Computed values

Q: What does r2SCAN+rVV10 give for C24H32N8O6S2 in #2?
A: The N 2p PDOS per atom integrated over occupied states is 3.6, the N 2p-band center vs. VBM (occupied states) is -5.13 eV, the S 3p PDOS per atom integrated over occupied states is 1.5 and the S 3p-band center vs. VBM (occupied states) is -7.67 eV.

Q: What does HSE06 hybrid DFT give for Cs2N2Tb6Te7 in #12 (remark: 4f levels left out)?
A: The calculated electronic band gap is 1.38 eV.

Q: What does r2SCAN meta-GGA give for Ba2CoCuN in P4/mmm (remark: metallic, and in good metals electrons carry most of the heat)?
A: The ratio of bulk to shear moduli (K/G) is 1.96, the longitudinal wave speed c_L is 3.99 km/s, the S-wave velocity V_S is 2.20 km/s, the average sound velocity is 2.45 km/s, the Debye temp. is 255 K and the lower limit of lattice thermal conductivity is 0.57 W m-1 K-1.

Q: What does r2SCAN meta-GGA give for Ba2Ir2In intermetallic in #15?
A: The reflectivity at 450 nm is 45 %, the reflectivity at 550 nm is 47 %, the reflectivity at 633 nm is 49 % and the reflectivity at 650 nm is 49 %.